First-principles data

| compound | system | method | remark | result |
|---|---|---|---|---|
| amorphous SiO2 with 4.1 OH per nm² | reaction [C2H3O2]* + MoO2Cl2 → Cl* + [C2H3O2]MoO2Cl at a full inhibitor layer of acetic acid (bound by AcOH + OH* → C2H3O2* + H2O; 3.4 per nm²), 1.45 nm² cell, gas at 10 Pa | transition-state theory on HSE06-D3(BJ)//r²SCAN+rVV10 | not checked against measurements; a higher saddle may lie on the way; an unconfirmed saddle; one patch of a glass that a learned potential made; the by-product is still bonded; the slab has a lower form; with estimated vibrations | log10 of the site-normalized net reaction rate in s⁻¹ at 250 °C, with competing channels neglected -8.9; log10 of the site-normalized net reaction rate in s⁻¹ at 400 °C, with competing channels neglected -7.1; log10 of the site-normalized net reaction rate in s⁻¹ at 550 °C, with competing channels neglected -5.9 |
| amorphous TiO2 with 4.1 OH/nm² | reaction O-H* + Si(nPr)(OMe)3 → O-Si(nPr)(OMe)2* + MeOH (Si(nPr)(OMe)3 = trimethoxy(propyl)silane), surface cell area 1.46 nm², p = 10 Pa | transition-state theory on r²SCAN+rVV10 | this method missed its lab check on sticking probabilities; one patch of a glass that a learned potential made; the saddle covers only part of the step; the saddle may be that of another motion; with estimated vibrations | log10 of the site-normalized net reaction rate in s⁻¹ at 150 °C, with competing channels neglected 2.3; log10 of the site-normalized net reaction rate in s⁻¹ at 250 °C, with competing channels neglected 0.8; log10 of the site-normalized net reaction rate in s⁻¹ at 350 °C, with competing channels neglected -0.2; log10 of the site-normalized net reaction rate in s⁻¹ at 450 °C, with competing channels neglected -0.9 |
| amorphous HfO2 with 6.7 OH per nm² | reaction C3H7Cl2OSi* + H* → C3H8Cl2OSi at a full inhibitor layer of trichloro(propyl)silane (bound by Si(nPr)Cl3 + H* → SiC3H7Cl2* + HCl; 2.5 per nm²), 1.19 nm² cell | transition-state theory on r²SCAN+rVV10 | this method missed its lab check on layers' densities and losses; one patch of a glass that a learned potential made; the loss may only thin the layer | log10 of the site-normalized net reaction rate in s⁻¹ at 150 °C, with competing channels neglected -11.1; log10 of the site-normalized net reaction rate in s⁻¹ at 250 °C, with competing channels neglected -5.4; log10 of the site-normalized net reaction rate in s⁻¹ at 350 °C, with competing channels neglected -1.5; log10 of the site-normalized net reaction rate in s⁻¹ at 450 °C, with competing channels neglected 1.3 |
| bare W(110) | reaction C4H10O3P* + H2 → BuPO3H2 + H* at a full inhibitor layer of butylphosphonic acid (bound by BuPO3H2 → PC4H10O3* + ½ H2; 5.4 per nm²), 1.48 nm² cell, gas at 10 Pa | transition-state theory on optB88-vdW//r²SCAN+rVV10 | r2SCAN+rVV10 missed its lab check on layers' densities and losses; the loss may only thin the layer | log10 of the site-normalized net reaction rate in s⁻¹ at 150 °C, with competing channels neglected -23.8; log10 of the site-normalized net reaction rate in s⁻¹ at 250 °C, with competing channels neglected -17.1; log10 of the site-normalized net reaction rate in s⁻¹ at 350 °C, with competing channels neglected -12.6; log10 of the site-normalized net reaction rate in s⁻¹ at 450 °C, with competing channels neglected -9.4 |
| bare Cu(111) | reaction [C6H6N]* + TaCl5 → Cl* + [C6H6N]TaCl4 at a full inhibitor layer of aniline (bound by aniline → C6H6N* + ½ H2; 5.4 per nm²), less one molecule per cell,, 1.48 nm² cell, gas at 10 Pa | transition-state theory on rev-vdW-DF2//r²SCAN+rVV10 | not checked against measurements; a higher saddle may lie on the way; a lower path may exist; an unconfirmed saddle; with estimated vibrations | log10 of the site-normalized net reaction rate in s⁻¹ at 250 °C, with competing channels neglected -20.5; log10 of the site-normalized net reaction rate in s⁻¹ at 400 °C, with competing channels neglected -16.0; log10 of the site-normalized net reaction rate in s⁻¹ at 550 °C, with competing channels neglected -13.1 |
| amorphous Si3N4 film surface with NH2 and NH site densities of 4.3 and 4.3 nm⁻², respectively | reaction N-H* + Ti(NMe2)4 → N-Ti(NMe2)3* + HNMe2 (Ti(NMe2)4 = tetrakis(dimethylamido)titanium) at a full inhibitor layer of acetylacetone (enol) (bound by Hacac + NH2* → C5H7O2* + NH3; 3.4 per nm²), less one molecule per cell,, surface cell area 1.16 nm², p = 10 Pa | transition-state theory on HSE06-D3(BJ)//r²SCAN+rVV10 | not checked against measurements; a higher saddle may lie on the way; from a constrained structure, not a true saddle; its edge-sharing tetrahedra may be unusually reactive; one patch of a glass that a learned potential made; the slab has a lower form; with estimated vibrations | log10 of the site-normalized net reaction rate in s⁻¹ at 150 °C, with competing channels neglected -30.7; log10 of the site-normalized net reaction rate in s⁻¹ at 250 °C, with competing channels neglected -25.6; log10 of the site-normalized net reaction rate in s⁻¹ at 350 °C, with competing channels neglected -22.1 |
| bare Ru(0001) | reaction [C5H7O2]* + HfCp2Cl2 → Cl* + [C5H7O2]Hf(C5H5)2Cl* (HfCp2Cl2 = dichlorobis(cyclopentadienyl)hafnium) at a full inhibitor layer of acetylacetone (enol) (bound by Hacac → C5H7O2* + ½ H2; 2.5 per nm²), less one molecule per cell,, 1.57 nm² cell, gas at 10 Pa | transition-state theory on optB88-vdW//r²SCAN+rVV10 | not checked against measurements; the product can fall back, so it assumes a further step that takes 1 s; with estimated vibrations | log10 of the site-normalized net reaction rate in s⁻¹ at 150 °C, with competing channels neglected 1.3; log10 of the site-normalized net reaction rate in s⁻¹ at 250 °C, with competing channels neglected -1.4; log10 of the site-normalized net reaction rate in s⁻¹ at 350 °C, with competing channels neglected -3.5 |
| amorphous Al2O3 with 7.2 OH/nm² | reaction [C2H3O2]* + Mo(cht)(CO)3 → [C2H3O2]Mo(cht)(CO)2* + CO (Mo(cht)(CO)3 = tricarbonyl(cycloheptatriene)molybdenum) at a full inhibitor layer of acetic acid (bound by AcOH + OH* → C2H3O2* + H2O; 5.4 per nm²), surface cell area 1.11 nm², p = 10 Pa | transition-state theory on ωB97M-V//r²SCAN+rVV10 | not checked against measurements; an unconfirmed saddle; one patch of a glass that a learned potential made; the reference layer relaxed to a lower form; the slab has a lower form; with estimated vibrations | log10 of the site-normalized net reaction rate in s⁻¹ at 150 °C, with competing channels neglected -12.6; log10 of the site-normalized net reaction rate in s⁻¹ at 250 °C, with competing channels neglected -10.4; log10 of the site-normalized net reaction rate in s⁻¹ at 350 °C, with competing channels neglected -8.8 |
| bare Mo(110) | reaction AlMe2(OiPr) → AlMe2* + OiPr* (AlMe2(OiPr) = isopropoxodimethylaluminium), 1.12 nm² cell, gas at 10 Pa | transition-state theory on optB88-vdW//r²SCAN+rVV10 | r2SCAN+rVV10 missed its lab check on sticking probabilities; a lower path may exist; other bonds change too; the product can fall back, so it assumes a further step that takes 1 s; with estimated vibrations | log10 of the site-normalized net reaction rate in s⁻¹ at 150 °C, with competing channels neglected -0.1; log10 of the site-normalized net reaction rate in s⁻¹ at 250 °C, with competing channels neglected -0.1; log10 of the site-normalized net reaction rate in s⁻¹ at 350 °C, with competing channels neglected -0.1; log10 of the site-normalized net reaction rate in s⁻¹ at 450 °C, with competing channels neglected -0.1 |
| Cu2O(100) model of the Cu native oxide, with 5.6 bridging OH sites per nm² | reaction O-H* + HfCl4 → O-HfCl3* + HCl at a full inhibitor layer of acetylacetone (enol) (bound by Hacac + OH* → C5H7O2* + H2O; 2.8 per nm²), surface cell area 1.43 nm², p = 10 Pa | transition-state theory on HSE06-D3(BJ)//r²SCAN+rVV10 | not checked against measurements; with estimated vibrations | log10 of the site-normalized net reaction rate in s⁻¹ at 150 °C, with competing channels neglected -7.0; log10 of the site-normalized net reaction rate in s⁻¹ at 250 °C, with competing channels neglected -5.8; log10 of the site-normalized net reaction rate in s⁻¹ at 350 °C, with competing channels neglected -4.9 |
| clean TiN (100) facet | reaction Ru(tmm)(CO)3 → Ru(tmm)(CO)2* + CO* (Ru(tmm)(CO)3 = tricarbonyl(trimethylenemethane)ruthenium) at a full inhibitor layer of butanal (bound by butanal → C4H7O* + ½ H2; 5.6 per nm²), less one molecule per cell,, surface cell area 1.78 nm², p = 10 Pa | transition-state theory on optB88-vdW//r²SCAN+rVV10 | not checked against measurements; the product can fall back, so it assumes a further step that takes 1 s; with estimated vibrations | log10 of the site-normalized net reaction rate in s⁻¹ at 150 °C, with competing channels neglected -24.1; log10 of the site-normalized net reaction rate in s⁻¹ at 250 °C, with competing channels neglected -20.0; log10 of the site-normalized net reaction rate in s⁻¹ at 350 °C, with competing channels neglected -17.4 |
| pristine Co(0001) | reaction Ru(tmm)(CO)3 → C7H5O3Ru* + H* (by C-H scission; Ru(tmm)(CO)3 = tricarbonyl(trimethylenemethane)ruthenium), surface cell area 0.84 nm², p = 10 Pa | transition-state theory on optB88-vdW//r²SCAN+rVV10 | r2SCAN+rVV10 missed its lab check on sticking probabilities; assumes that the H is carried off; the adsorbed molecule has a nearly broken bond; with estimated vibrations | log10 of the site-normalized net reaction rate in s⁻¹ at 150 °C, with competing channels neglected 4.2; log10 of the site-normalized net reaction rate in s⁻¹ at 250 °C, with competing channels neglected 4.2; log10 of the site-normalized net reaction rate in s⁻¹ at 350 °C, with competing channels neglected 4.1; log10 of the site-normalized net reaction rate in s⁻¹ at 450 °C, with competing channels neglected 4.1 |
| Si(110), with one H on each top Si atom | reaction Si-H* + SiH3Cl → Si-SiH2Cl* + H2, 1.25 nm² cell, gas at 10 Pa | transition-state theory on rev-vdW-DF2//r²SCAN+rVV10 | this method missed its lab check on sticking probabilities; with estimated vibrations | log10 of the site-normalized net reaction rate in s⁻¹ at 150 °C, with competing channels neglected -21.6; log10 of the site-normalized net reaction rate in s⁻¹ at 250 °C, with competing channels neglected -17.2; log10 of the site-normalized net reaction rate in s⁻¹ at 350 °C, with competing channels neglected -14.3; log10 of the site-normalized net reaction rate in s⁻¹ at 450 °C, with competing channels neglected -12.1 |
| bare C54-phase TiSi2(001) | reaction HfCl4 → HfCl3* + Cl* at a full inhibitor layer of trimethoxy(propyl)silane (bound by Si(nPr)(OMe)3 → SiC5H13O2* + CH3O*; 1.3 per nm²), surface cell area 1.57 nm², p = 10 Pa | transition-state theory on rev-vdW-DF2//r²SCAN+rVV10 | not checked against measurements; from a constrained structure, not a true saddle; the inhibitors move aside, over an unknown barrier; the slab has a lower form; with estimated vibrations | log10 of the site-normalized net reaction rate in s⁻¹ at 150 °C, with competing channels neglected 4.2; log10 of the site-normalized net reaction rate in s⁻¹ at 250 °C, with competing channels neglected 4.1; log10 of the site-normalized net reaction rate in s⁻¹ at 350 °C, with competing channels neglected 4.1 |